We ran r2SCAN+rVV10//rev-vdW-DF2 on CH3OH* → CH3O* + H* on Ru(0001) precovered with 5.9 C2H5/nm² (1.02 nm² cell) (remark: the same calculation in rev-vdW-DF2 missed its lab check on clean surfaces' barriers; it binds differently on the clean surface) and found that its ΔΔE_TS (covered − clean, each vs. gas phase) is 0.56 eV.
We ran optB88-vdW//rev-vdW-DF2 on the reaction MoO2(acac)2* → MoO2(CH3C(O)CHC(CH2)O)(acac)* + H* on Mo(321) precovered with 7.8 H per nm² (1.67 nm² cell, acac: acetylacetonate) (remark: the same calculation in rev-vdW-DF2 missed its lab check on clean surfaces' barriers; the barrier may be far too high, as the path may not begin at the reactant's lowest pose; the clean surface was searched harder than the layer; further bonds break past the saddle) and found that its ΔΔE_TS (covered − clean, each vs. gas phase) is 1.23 eV.
When the reaction CF3CHO* → CF3CO* + H* on Ir(111) precovered with 3.9 N per nm² (1.03 nm² cell) is calculated with RPBE//rev-vdW-DF2 (remark: the clean surface's value is doubtful), the ΔΔE_TS (covered − clean, each vs. gas phase) is 0.42 eV.
We ran r2SCAN+rVV10//rev-vdW-DF2 on the reaction HCOOH* → HCO* + OH* on Rh(111) precovered with 3.0 PF3 per nm² (1.01 nm² cell) (remark: the same calculation in rev-vdW-DF2 missed its lab check on clean surfaces' barriers; the barrier may be too high, as the path starts above the reactants' lowest state; the slab's lower magnetic state isn't used; the clean surface's value is doubtful) and found that its ΔΔE_TS (covered − clean, each vs. gas phase) is -0.02 eV.
We ran r2SCAN+rVV10//rev-vdW-DF2 on TiBr4* → TiBr3* + Br* on Si-terminated C54-TiSi2(111) with 5.9 I/nm² preadsorbed (1.36 nm² cell) (remark: the same calculation in rev-vdW-DF2 missed its lab check on clean surfaces' barriers; the layer has a lower arrangement that the search missed; the layer rearranges into a higher form than its reference, and a lower one may exist; only an estimate, as no saddle converged; it binds differently on the clean surface) and found that its ΔΔE_TS (covered − clean, each vs. gas phase) is 0.51 eV.
We ran r2SCAN+rVV10//rev-vdW-DF2 on the Ni(PF3)4* → Ni(PF3)3* + PF3* step on a mixed Ni/Si-terminated NiSi(111) slab carrying 2.6 co-adsorbed H per nm² (1.54 nm² cell) (remark: the same calculation in rev-vdW-DF2 missed its lab check on clean surfaces' barriers; the clean surface was searched harder than the layer) and found that its ΔΔE_TS (covered − clean, each vs. gas phase) is 0.57 eV.